DFT results

formula, space group, theory, result
Ir1 K3 Rh2 Se6, C2/m, r²SCAN, electron density of states mass 1.3 m_e; effective density of conduction states at 300 K 3.9e+19 per cm³; distance to the next conduction band 0.18 eV; hole mass 1.2 m_e; hole density of states mass 5.0 m_e; effective density of valence states at 300 K 2.8e+20 per cm³
Gd3 O12 Y5, P1, r²SCAN, mean electron mass 0.66 m_e
Ga1 Np1 O6 Sr1, P3̄1c, r²SCAN, hole mass (in the ab plane) 12 m_e; hole mass (along c) 3.6 m_e
Ag1 Eu1 F1 Se1, P4/nmm, r²SCAN, permittivity at 633 nm (ε1) 5.9; permittivity at 633 nm (ε2) 0.69